Calculated properties

At the r2SCAN+rVV10 level, a pristine free-standing hexagonal SiO₂ bilayer with one Ar atom on it shows a ΔE_ZPE from the free gas to the transition state for permeation of 0.030 eV.
At the DFT-r2SCAN level, thin SiC layer, melted and quenched, on top of an fcc-Al(111) surface (layer with 43 atoms nm⁻², mean of 2 structures, cell cross-section 111 Å²) (remark: not checked against measurements; a learned potential made the layer) shows a k∥-conserving fraction of electron reflection of 0.15 and a share of reflected electrons that change band of 0.12.
According to LDA on PBEsol geometries, randomly placed Mo vacancies in Mo3Si (space group Pm-3n) (3.1 per 100 lattice sites, or 4% of the Mo sites) has a DOS at EF of 0.50 states/(eV atom).
At the a mean-field microkinetic model on RPBE//rev-vdW-DF2 (worse than guessing on published processes) level, thermal ALD of Ir on Ir(111) from Ir(CH2CHCHCH2)Cp, then O2, then CH3OH (doses: 10 Pa for 2 s then 100 Pa for 10 s then 100 Pa for 10 s, with 5 s purges) (remark: this model missed its lab check; the model has no sink for the precursor's carbon, so any that stays limits growth; etching; that may be false, as this functional puts deposition too far uphill; etching may be this functional's error) shows a net growth per cycle (GPC) of Ir at 100 °C of -40 atoms/nm², a net growth per cycle (GPC) of Ir at 200 °C of -1300 atoms/nm², a net growth per cycle (GPC) of Ir at 300 °C of -12000 atoms/nm² and a net growth per cycle (GPC) of Ir at 400 °C of -49000 atoms/nm².
At the PBEsol ΔSCF on r2SCAN+rVV10 geometries level, a Cl atom (bonded to Al and 2 Ni of the surface) of reacted SOCl2 (split into OS (on Al and Ni) and 2 × Cl (on Al and Ni)) on bare NiAl(110) (coverage 1.08 per nm²) (remark: not checked against measurements; other products may be lower) shows a Cl 2p3/2 binding energy shift relative to Cl bonded to S in gas-phase SOCl₂ (work function of the adsorbate-free surface added) of -2.68 eV.
At the DD-PBE0 on HSE06 geometries level, the Sn-vacancy pair (Sn_Si–v_O) in alpha-quartz silicon(IV) oxide (space group P3₂21, No. 154) (charge +1, spin 1/2, about C1 symmetry, nucleus: Si with 4 O at 1.60 to 1.62 Å, 3.29 Å from the atom with the most spin) (remark: this charge is never the stable one; the isotropic part lacks core polarization) shows an isotropic ²⁹Si hyperfine parameter A_iso of -16.0 MHz and an anisotropic ²⁹Si hyperfine constant b (A∥ = a + 2b) of -1.78 MHz.
At the r2SCAN-D4//ωB97X-D3(BJ) level, gaseous SnFCl (name: chlorofluorotin) (remark: not checked against measurements) shows an IP_vert of 10.46 eV, an IE_ad of 10.29 eV, a vertical EA of 1.22 eV, an adiabatic EA of 1.42 eV and a VDE of the anion of 1.54 eV.
According to r2SCAN+rVV10, tetragonal ZrO₂ (P42/nmc) whose O sites are 3.12% vacant, uncompensated (clamping: polar-phase (001) plane at -2% biaxial strain, orientation: lowest in energy for this phase, cell: Zr₃₂O₆₂) has a Born effective charge Z* of Zr (average) of 5.38 e and a Born effective charge Z* of O (average) of -2.78 e.
According to r2SCAN on HSE06 geometries, interstitial Ti in beta-Si3N4 (space group P63/m) (charge +1, spin 3/2, about S6 symmetry, nucleus: N with 3 Si at 1.71 to 1.73 Å, 4.46 Å from the atom with the most spin, mean of 6 alike) (remark: in a test radical the isotropic part was over 25% off the all-electron value) has a ¹⁴N isotropic hyperfine coupling constant of 0.54 MHz and a nitrogen-14 anisotropic hyperfine parameter (A∥ − a)/2 of 0.10 MHz.
According to RPBE-D3//r2SCAN+rVV10, H2O adsorbed on chlorinated monoclinic HfO2(-111), with 2.3 terminal Cl and 6.9 bridging Cl per nm² (coverage 0.76 per nm², intact) (remark: not checked against measurements) has an adsorption energy, negative when adsorption is favourable of -0.15 eV.
At the r2SCAN + a Boltzmann size-effect model level, LuPd₂Si₂ (space group I4/mmm, No. 139) (single-crystalline, (001) top surface, in-plane current with I ⟂ [100], specularity parameter p = 0 at all surfaces) (remark: not checked against measurements; its bulk resistivity comes from a calculation that missed its lab check) shows a film resistivity ρ at t = 5 nm, T = 295 K of 38.2 micro-ohm cm, a film resistivity ρ at t = 10 nm, T = 295 K of 31.0 micro-ohm cm and a film resistivity ρ at t = 20 nm, T = 295 K of 26.6 micro-ohm cm.
According to scalar-relativistic ωB97M-V, an isolated pair of neutral He and Ru atoms (lowest electronic state found, relative to the separate atoms) (remark: not checked against measurements) has a pair interaction energy at an interatomic distance of 0.07 Å of 10362.7 eV, a pair interaction energy at an interatomic distance of 0.1 Å of 6034.5 eV, a pair interaction energy at an interatomic distance of 0.125 Å of 4167.6 eV, a pair interaction energy at an interatomic distance of 0.15 Å of 3018.3 eV, a pair interaction energy at an interatomic distance of 0.2 Å of 1765.9 eV and a pair interaction energy at an interatomic distance of 0.25 Å of 1147.8 eV.
At the HSE06 on r2SCAN geometries level, an In atom (with a share of the trapped electrons; neighbours O at 2.12, 2.34, 2.34, 2.40 and 2.43 Å; nearest metal In at 2.93 Å; 4.24 Å from the defect) at interstitial H (charge -1; as a hydroxyl; nearest metals Ga at 2.5 Å, In at 2.6 Å, Ga at 2.8 Å, In at 3.2 Å and In at 3.3 Å) in amorphous ternary oxide containing indium and gallium in a mole ratio of 1 to 1 (remark: such values missed their lab check, which had only other elements; a learned potential made the glass; metals trap two of the electrons, and in HSE06 such forms are almost never as stable as charge +1) shows a ¹¹⁵In C_Q of -283 MHz and an EFG tensor asymmetry of 0.45.
At the RPBE//rev-vdW-DF2 level, the surface reaction AlH(CH₃)₂I* + Cu* → AlH(CH₃)I* + Cu(CH₃)* on the Al-terminated (001) surface of θ-CuAl₂ (remark: this method puts whole depositions too far uphill; the surface itself rearranges) shows a reaction energy for separately adsorbed reactants and products of -0.12 eV.
At the RPBE on r2SCAN+rVV10 geometries level, isolated In atom on substrate-free 1H-WSe₂ single layer with a through-thickness Se divacancy, one Se atom missing from each face at the same lateral site (remark: not checked against measurements; the saddle is unconfirmed) shows a cross-layer diffusion barrier starting at the landing site of 3.46 eV.
At the r2SCAN ΔSCF level, the metal atom (of those within 4 Å) whose 1s level changes most at interstitial H (charge +1) in amorphous InGaZnO4 of low density (5.24 g/cm³) (remark: not checked against measurements; a learned potential made the glass; without the cell's charged background, about 0.2 eV higher per unit of positive charge; some sites aren't minima in HSE06) shows an average Ga 2p binding energy shift for 11 sites occupied by Ga, with respect to the Ga average in the defect-free film of 0.25 eV, a minimum Ga 2p core-level binding-energy shift over 11 Ga sites (relative to the Ga mean in the defect-free film) of -0.03 eV and a highest Ga 2p core-level shift among 11 Ga sites, relative to the mean Ga 2p binding energy of the defect-free film of 0.63 eV.
According to LAK ΔSCF on r2SCAN geometries, an In atom (neighbours O at 2.02, 2.12, 2.13, 2.17 and 2.23 Å; nearest metal In at 3.22 Å; 2.8 Å from the defect) at interstitial H (charge +1; as a hydroxyl; nearest metals In at 2.6 Å, In at 2.6 Å, In at 2.7 Å, In at 2.8 Å and In at 2.8 Å) in amorphous In-Zn oxide (In:Zn = 1:1) (remark: not checked against measurements; a learned potential made the glass; includes a lasting rearrangement of the glass; without the cell's charged background, about 0.2 eV higher per unit of positive charge) has an EB(In 3d) − ⟨EB(In 3d, defect-free film)⟩ of 0.25 eV.
According to RPBE on rescaled r2SCAN geometries, a neutral missing Nb atom in Nb₂N (niobium subnitride) (space group P-31m, No. 162) (μ_Nb taken from the elemental phase) (remark: not checked against measurements) has an energy of formation of 2.6 eV.
At the LC-ωPBE-D3(BJ)/SMD//B3LYP-D4 level, aqueous-phase scission of the silicon–oxygen bond in Si(OH)F₂-OSi(OH)₃ (a molecular model for SiO₂) by the OH⁻ ion (explicit solvation by 3 further H2O, 1 mol dm⁻³ etchant, by an associative mechanism) (remark: this method missed its lab check) shows a maximum Gibbs energy rise from the reactants or any minimum to a later transition state at 25 °C of 59.3 kJ/mol and a log10 of the pseudo-first-order Eyring rate constant per bond in s⁻¹ at 25 °C and 1 mol/L etchant of 2.4.
According to RPBE on r2SCAN geometries, rhodium interstitial in amorphous Hf₄₁Si₁₁N₄₈ (largest-void insertion with ionic relaxation, mean of the per-site values) (remark: the same calculation in r2SCAN missed its lab check; a learned potential made the glass; single hops understate the barrier to diffusion) has an energy barrier of the most facile single hop of 1.30 eV and a solution energy at the easiest hop's saddle against bulk Rh of 0.80 eV.
At the transition-state theory on PBE0-D3(BJ) level, the gas-phase reaction Si(OMe)3(StBu) → Si(OMe)3(SH) + Me2C=CH2 (remark: not checked against measurements) shows a lg(k∞/s⁻¹) at T = 200 °C of -7.8, a lg(k∞/s⁻¹) at T = 300 °C of -4.0 and a lg(k∞/s⁻¹) at T = 400 °C of -1.3.
According to optB88-vdW//rev-vdW-DF2, the reaction cyclo[CH(SiI₂)CHCHCHCH]* → (Cp)* + SiI₂* on Si-terminated NiSi₂(111) (remark: the same calculation in rev-vdW-DF2 missed its lab check; a reactant or product has no intact minimum) has an activation energy from the adsorbed reactant of 1.38 eV.
At the r2SCAN + spin-orbit coupling + Boltzmann transport with a constant mean free path level, MgAg₂Zn (space group Fm-3m, No. 225) (geometry optimized at the r²SCAN level) (remark: not checked against measurements) shows a Δρ⊥/ρ0 (orbital, averaged over three axes, Bλ = 100 T·nm) of 0.68 %, a Δρ⊥/ρ0 (orbital, averaged over three axes, Bλ = 1000 T·nm) of 21 %, an orbital magnetoresistance with field parallel to current (average of three axes, B times mean free path = 100 T nm) of 0.27 % and an orbital magnetoresistance with field parallel to current (average of three axes, B times mean free path = 1000 T nm) of 9.8 %.
According to LC-ωPBE-D3(BJ)/SMD//B3LYP-D4 with no outer waters, the reaction [CrOF₄(H₂O)] + HF ⇌ [CrF₅(OH)] + H₂O in aqueous solution (remark: not checked against measurements, and ωB97M-V/SMD's mean absolute error on binding constants is 8.1 log units) has a log Keq at 25 °C of -40.3.
At the dielectric-dependent r2SCAN hybrid on r2SCAN geometries level, Al on Si's site at the threading edge (a-type) dislocation in SiC (space group P63mc) (4H polytype, Burgers vector 1/3⟨11-20⟩, line along [0001], glide plane (1-100), lowest core structure found, one defect per 10.1 Å of line) (remark: the same calculation in r2SCAN missed its lab check in Si; may not be converged with the cell's size; a better reconstructed core would probably bind less) shows a defect–dislocation binding energy for q = -1, positive for attraction of 1.24 eV.
At the rev-vdW-DF2 level, the reaction C2H4* → CH2CH* + H* on Si-terminated MnP-type RhSi(011) (axes b < a < c) (remark: not checked against measurements) shows a reaction energy for separately adsorbed reactants and products of 0.37 eV.
According to LAK + defect scattering theory, off-center substitutional O at the Si site in CaSi (calcium monosilicide) (space group Cmcm, No. 63) (remark: not checked against measurements; a host atom left its site as it relaxed) has an average residual resistivity per at.% over crystal directions, dilute limit of 84.1 μΩ cm per at.%.
At the PBE0-D3(BJ)/SMD//B3LYP-D4 with no outer waters and a literature proton hydration energy level, the dissociation of [Au(NH₃)(H₂O)]⁺ into [Au(NH₃)(OH)] and H⁺ in aqueous solution (remark: the same calculation in ωB97M-V/SMD missed its lab check; the method's mean absolute error on like measurements is 4.1 log units) shows a −log Ka at 25 °C of 5.0.
According to rev-vdW-DF2 with HSE06 band edges, Be-site Y in wurtzite beryllium monoxide (space group P6₃mc, No. 186) (Δμi = 0 for all elements, relative to the elemental phases) (remark: not checked against measurements) has a formation energy with the Fermi level at midgap of 3.95 eV and an energetically most favorable charge state, Fermi level halfway between VBM and CBM of 1 e.
According to scalar-relativistic PBE0, a pair of neutral S and Ni atoms in vacuum (lowest-energy state found, with respect to the isolated atoms) (remark: not checked against measurements) has a pair interaction energy at an interatomic distance of 0.2 Å of 8527.5 eV, a pair interaction energy at an interatomic distance of 0.25 Å of 5337.0 eV, a pair interaction energy at an interatomic distance of 0.3 Å of 3485.6 eV, a pair interaction energy at an interatomic distance of 0.35 Å of 2343.7 eV, a pair interaction energy at an interatomic distance of 0.4 Å of 1621.0 eV and a pair interaction energy at an interatomic distance of 0.45 Å of 1159.4 eV.
According to r2SCAN+rVV10//rev-vdW-DF2, the CH₃N(CH)CH/Ni(111) adsorption system (remark: the same calculation in rev-vdW-DF2 missed its lab check) has a formation energy relative to CH₄(g), NH₃(g) and H₂(g) of 3.87 eV.
According to DFT-HSE06, the vacancy-H pair (v_O–Hᵢ) in corundum (aluminium oxide) (charge 0, spin 1/2, about C1 symmetry, nucleus: Al with 1 H at 1.81 Å and 5 O at 1.85 to 2.04 Å, 3.6 Å from the atom with the most spin) (remark: this charge is never the stable one; the isotropic part lacks core polarization) has a smallest-magnitude principal value of the ²⁷Al hyperfine tensor of 41.5 MHz, an intermediate-magnitude principal value of the ²⁷Al hyperfine tensor of 41.6 MHz and a ²⁷Al principal hyperfine constant Aii (largest in magnitude) of 51.6 MHz.